Computed values

- TiZrHf2S4Se4 (C2/m, #12): HSE06+D3(BJ) enthalpy of formation -1.6 eV per atom